Simulation summary

## Mo3TaS8 (P-6m2)
PBE+D3(BJ) results
density ρ: 5.692 g/cc
average nearest-neighbor distance: 2.417 Å
lattice constant a: 3.189 Å
cell parameter along the c axis: 24.02 Å
avg. NN distance at the Ta site (6 neighbors): 2.444 Å

## orthorhombic PtAg$_{3}$ (Pnnm, #58)
GGA-PBE results
formation energy: 0.00 eV atom⁻¹